crystal, case, theory, remark, "energy of the transition state less that on the clean surface, both relative to the gas [eV]"
reaction Ru(dmbd)(CO)3* → Ru(CO)3* + dmbd* on Ru(10-15) precovered with 1.2 dmbd per nm², "1.69 nm² cell, dmbd: 2,3-dimethylbutadiene", rev-vdW-DF2, this method missed its lab check on clean surfaces' barriers; the clean surface was searched harder than the layer, 0.41
decomposition of *Rh(CH₂CHCH₂)(CO)₂ to *Rh(CO)₂ and *CH₂CHCH₂ on NH-modified Rh(211) (NH coverage 7.5 nm⁻²), 1.07 nm² cell, rev-vdW-DF2, "this method missed its lab check on clean surfaces' barriers; the layer rearranges into a higher form than its reference, and a lower one may exist; the clean surface's value is doubtful", 2.50
"elementary step Al(CH₃)₂Cl* → Al(CH₃)Cl* + CH₃* on NiAl(110) (Al/Ni termination) precovered with 1.2 N,N'-diisopropylacetamidinate per nm²", "1.64 nm² cell, iPr-amd: N,N'-diisopropylacetamidinate", r²SCAN+rVV10//rev-vdW-DF2, "the same calculation in rev-vdW-DF2 missed its lab check on clean surfaces' barriers; the barrier may be too high, as the path starts above the reactants' lowest state; the saddle has no imaginary mode on a rigid slab; the clean surface's cell may differ in width", 0.19
reaction Ir(EtCp)(cod)* → Ir(cyclo[C(CHCH3)CHCHCHCH])(cod)* + H* on Ir(211) precovered with 7.7 NH per nm², "1.82 nm² cell, cod: 1,5-cyclooctadiene", r²SCAN+rVV10//rev-vdW-DF2, the same calculation in rev-vdW-DF2 missed its lab check on clean surfaces' barriers; the clean surface was searched harder than the layer; it binds differently on the clean surface, 4.49
the reaction Al(C2H5)3* → Al(C2H5)2* + C2H5* on Al/Sc-terminated Al3Sc(111) precovered with 3.4 N(CH3)2 per nm², 1.16 nm² cell, rev-vdW-DF2, "this method missed its lab check on clean surfaces' barriers; the layer rearranges into a higher form than its reference, and a lower one may exist; it binds differently on the clean surface", 1.45
surface step HCOOH* + I* → HCOO* + HI* on an Mo(321) slab carrying 5.4 preadsorbed I atoms per nm², 1.11 nm² cell, r²SCAN+rVV10//rev-vdW-DF2, "the same calculation in rev-vdW-DF2 missed its lab check on clean surfaces' barriers; the layer rearranges into a higher form than its reference, and a lower one may exist; the path's real top is probably higher; only an estimate, as no saddle converged; it binds differently on the clean surface", 2.20
"SiH₂I₂* → SiH₂I* + I* on CoSi₂(111), Si-terminated, 1.3 iPr-amd nm⁻² precoverage", "1.49 nm² cell, iPr-amd: N,N'-diisopropylacetamidinate", rev-vdW-DF2, this method missed its lab check on clean surfaces' barriers; the clean surface's cell may differ in width; it binds differently on the clean surface, -0.01
the reaction SiH2I2* → SiH2I* + I* on Si-terminated PtSi(011) (axes b < a < c) precovered with 15.8 Si per nm², 1.58 nm² cell, optB88-vdW//rev-vdW-DF2, the same calculation in rev-vdW-DF2 missed its lab check on clean surfaces' barriers; the search may have missed a lower arrangement of the layer; it binds differently on the clean surface, 0.08
the reaction Si2Cl6* → SiCl2SiCl3* + Cl* on Ni/Si-terminated NiSi(111) precovered with 1.9 (Cp) per nm², 1.54 nm² cell, r²SCAN+rVV10//rev-vdW-DF2, the same calculation in rev-vdW-DF2 missed its lab check on clean surfaces' barriers; the clean surface's cell may differ in width, -0.08
reaction SiH3N(CH3)2* → N(CH3)2* + SiH3* on Si-terminated C54-TiSi2(111) precovered with 3.9 (Cp) per nm², 1.82 nm² cell, rev-vdW-DF2, "this method missed its lab check on clean surfaces' barriers; the layer has a lower arrangement that the search missed; the surface itself rearranges; the layer rearranges into a higher form than its reference, and a lower one may exist; getting through the layer probably has a higher barrier; it binds differently on the clean surface; the clean surface's cell may differ in width; the clean surface's value is doubtful", 1.37
reaction SiH2Cl2* → SiH2Cl* + Cl* on Si-terminated IrSi(011) (axes b < a < c) precovered with 8.9 Cl per nm², 1.57 nm² cell, optB88-vdW//rev-vdW-DF2, "the same calculation in rev-vdW-DF2 missed its lab check on clean surfaces' barriers; the layer rearranges into a higher form than its reference, and a lower one may exist; the clean surface's value is doubtful", 1.03
reaction Ti(CH3)Cl3* → Ti(CH2)Cl3* + H* on Al-terminated γ-TiAl(110) precovered with 3.7 CH3CH(CH2)CH3 per nm², 1.37 nm² cell, rev-vdW-DF2, "this method missed its lab check on clean surfaces' barriers; the barrier may be too high, as the path starts above the reactants' lowest state; the surface itself rearranges; the layer rearranges into a higher form than its reference, and a lower one may exist; may include a further rebuilding of the surface", 1.04
surface reaction SiHCl₃_ad → SiHCl₂_ad + Cl_ad on Si-terminated WSi₂(112) (tetragonal phase) in the presence of 12.9 coadsorbed O per nm², 1.24 nm² cell, RPBE//rev-vdW-DF2, "the surface itself rearranges; may include a further rebuilding of the surface; the barrier may be too low, as DFT didn't follow the whole path; it binds differently on the clean surface", 1.04
reaction Al(C2H5)3* → Al(C2H5)2* + C2H5* on Al-terminated RuAl(100) precovered with 1.9 chd per nm², "1.61 nm² cell, chd: 1,3-cyclohexadiene", rev-vdW-DF2, "this method missed its lab check on clean surfaces' barriers; the barrier may be too high, as the path starts above the reactants' lowest state; the clean surface's cell may differ in width", 0.20
dissociation of adsorbed SiH₃N(CH₃)₂ into adsorbed SiH₂N(CH₃)₂ and H on CO-precovered Co/Si-terminated CoSi(100) (3.4 CO/nm²), 1.17 nm² cell, r²SCAN+rVV10//rev-vdW-DF2, the same calculation in rev-vdW-DF2 missed its lab check on clean surfaces' barriers; the slab's lower magnetic state isn't used; the clean surface's value is doubtful, -0.16
reaction AlH3(N(CH3)3)* → AlH2(N(CH3)3)* + H* on Al-terminated θ-CuAl2(001) precovered with 1.1 hfac per nm², "1.83 nm² cell, hfac: hexafluoroacetylacetonate", rev-vdW-DF2, this method missed its lab check on clean surfaces' barriers; the clean surface's cell may differ in width, -0.45